Computed values

Q: What does DFT-r2SCAN give for Ta2Mn13Co8B6 (Fm-3m, cubic) (remark: the magnetic order is undecided)?
A: The magnetic moment is 0.10 μB per atom.

Task: estimate the DFT-HSE06 result for ZnWN2 (P63/mmc).
Answer: magnetic moment 0.00 μB per atom

Q: What does r2SCAN+D4 give for CdSb2Se2S2 (R-3m, rhombohedral)?
A: The magnetic moment is 0.00 μB per atom.

Task: estimate the r2SCAN+U result for SrFe2O4 (P2_1, monoclinic).
Answer: magnetic moment 0.00 μB per atom